DFT results

A (100) film of Co3Ga (thickness ≈ 7 Å, Al substituted for the outermost Ga) was studied in PBEsol, where its mean nearest-neighbour distance equals 2.402 Å, its z_max − z_min of the atomic positions equals 5.589 Å and its distance from a substituted site to the nearest host atom in the film equals 2.513 Å.